r2SCAN+rVV10 run on rubidium vanadium oxide Rb4V2O7 (space group C2/m) finished: calculated least direct gap = 3.95 eV
DFT (r2SCAN) run on Li2MnSiO4 (space group Pmn21) finished: calculated least direct gap = 3.36 eV